Computed values

transition-state theory on rev-vdW-DF2//r²SCAN+rVV10 run on bare W(110), reaction C5H7O2* + H2 → Hacac + H* at a full inhibitor layer of acetylacetone (enol) (bound by Hacac → C5H7O2* + ½ H2; 2.7 per nm²), 1.48 nm² cell, gas at 10 Pa (remark: r2SCAN+rVV10 missed its lab check on layers' densities and losses) finished: k_B T² d ln k/dT for the reaction from the adsorbed state at 250 °C = 0.48 eV, log10 k_fwd (k_fwd in s⁻¹, adsorbed reactant) at 250 °C = 5.5, log10 of the reverse rate constant in s⁻¹ at 250 °C = 8.5, E_a for desorption of the gaseous product (Arrhenius, 250 °C) = 2.17 eV, log10 of the first-order rate constant for desorption of the gaseous product in s⁻¹ at 250 °C = -0.3, log10 γ (γ = reaction probability per collision) at 250 °C = -16.1
RPBE//rev-vdW-DF2 run on reaction cod* + O* → cyclo[CCH2CH2CHCHCH2CH2CH]* + OH* on Ir(111), cod: 1,5-cyclooctadiene (remark: not checked against measurements) finished: reaction energy with each species adsorbed separately = -0.15 eV
r²SCAN run on a-In-Ga-O (cation ratio In:Ga = 1:1), In atom (bonded to 6 O; 3.91 Å from the defect) at an O vacancy holding one H (charge +1; as H on metal; the missing O was bonded to 1 In and 3 Ga; nearest metals Ga at 1.8 Å, In at 2.0 Å, Ga at 2.5 Å, Ga at 2.7 Å and Ga at 3.0 Å) (remark: not checked against measurements; a learned potential made the glass; without the cell's charged background, about 0.2 eV higher per unit of positive charge; with the core hole its sign may differ) finished: initial-state In 1s core-level binding energy shift relative to the In average in the defect-free film = 0.40 eV, initial-state In 1s core-level binding energy shift relative to the same atom in the defect-free structure = 0.09 eV
PBEsol on r²SCAN geometries run on TiAl3 (I4/mmm), In migration by the vacancy mechanism, on Al's site, paired with a vacancy of Al (remark: not checked against measurements) finished: vacancy–solute binding energy, positive for attraction = 0.17 eV
HSE06+rVV10 on r²SCAN+rVV10 geometries run on one chromium atom on an unsupported 1H-phase WS2 monolayer with one sulfur vacancy on the upper side, where it lands from above, in a periodic sheet of 80 atoms finished: top filled electronic level, measured from the vacuum level on the side where the atom sits = -5.31 eV, lowest unoccupied level relative to vacuum on the atom side = -4.27 eV
r²SCAN run on amorphous In-Ga-Zn oxide (In:Ga:Zn = 3:1:2), O atom (bonded to 2 In and 2 Zn; to 1 In and 2 Zn without the defect; 2.97 Å from the defect) at an O vacancy (charge 0; the missing O was bonded to 1 In, 1 Ga and 2 Zn; nearest metals Ga at 1.7 Å, Zn at 1.8 Å, Zn at 1.9 Å, In at 2.6 Å and Ga at 3.3 Å) (remark: not checked against measurements; a learned potential made the glass; with the core hole its sign may differ) finished: initial-state O 1s core-level binding energy shift relative to the O average in the defect-free film = -0.41 eV, initial-state O 1s core-level binding energy shift relative to the same atom in the defect-free structure = 0.36 eV
TASK on r²SCAN+rVV10 geometries run on 2H-phase MoSe2 (P63/mmc) with 2% Ta-for-Mo substitution (dopant concentration 3.2×10²⁰ cm⁻³), bulk layered crystal, periodic array of neutral dopants, at the undoped r2SCAN+rVV10 lattice, no spin-orbit coupling (remark: the same calculation in HSE06 missed its lab check) finished: optical effective mass of the undoped host at the same hole concentration in the rigid-band approximation = 0.909 mₑ, unscreened plasma energy of the undoped host in the rigid-band approximation at the same hole concentration = 0.700 eV
r²SCAN-D4//ωB97X-D3(BJ) run on polar dissociation of an isolated SnBr2I molecule to SnBr2⁺ and I⁻ by electron impact (remark: not checked against measurements) finished: 0 K thermochemical threshold energy = 7.39 eV
r²SCAN ΔSCF run on m-zirconium(IV) oxide, C_i defect, charge +2, atom: Zr with 7 O at 2.03 to 2.28 Å and 1 C at 2.64 Å, 2.6 Å from the defect (remark: such values missed their lab check, which had only other elements) finished: Zr 3d XPS chemical shift relative to the defect-free host = 0.64 eV, initial-state contribution to the Zr 3d core-level shift relative to the perfect crystal = 0.65 eV, final-state relaxation contribution to the Zr 3d BE shift from the perfect-lattice value = -0.01 eV
HSE06 run on cubic yttrium sesquioxide, Zr_Y defect, in its lowest form at each charge (remark: not checked against measurements) finished: E_f(strained) − E_f(unstrained) for q = +1 at E_F = E_VBM, hydrostatic ΔV/V_0 = -1.5% = -103 meV, E_f(strained) − E_f(unstrained) for q = +1 at E_F = E_VBM, hydrostatic ΔV/V_0 = +1.5% = 100 meV, E_f(ε) − E_f(0) for charge state q = +1 with E_F at the VBM, biaxial strain ε = -2% in the (001) plane, most favorable orientation = -110 meV, E_f(ε) − E_f(0) for charge state q = +1 with E_F at the VBM, biaxial strain ε = +2% in the (001) plane, most favorable orientation = 188 meV, strain-induced shift in formation energy for the lowest-energy defect orientation, uniaxial stress along [110], -1% strain, q = +1, E_F = E_VBM = -35 meV, strain-induced shift in formation energy for the lowest-energy defect orientation, uniaxial stress along [110], +1% strain, q = +1, E_F = E_VBM = 21 meV
HSE06 run on hexagonal lanthanum sesquioxide, O_i defect, charge +1, spin 1/2, about Ci symmetry, nucleus: La with 7 O at 2.37 to 2.75 Å, 4.11 Å from the atom with the most spin, mean of 2 alike (remark: this charge is never the stable one; the isotropic part lacks core polarization) finished: ¹³⁹La Fermi contact hyperfine coupling = 1.13 MHz, anisotropic ¹³⁹La hyperfine coupling constant b (A∥ = a + 2b) = 0.47 MHz
r²SCAN+rVV10 run on Si0.5Ge0.5(100)-(2×1), with one H on each dimer atom, after adsorbing 0.8 HF per nm², removal of one surface atom as GeH2(g), 1.23 nm² cell (remark: not checked against measurements; a rebuilt layer, which a real surface needn't reach; an upper bound; one random arrangement of the alloy) finished: lowest removal energy found among the sites, with any ligands supplied by the surface = 4.14 eV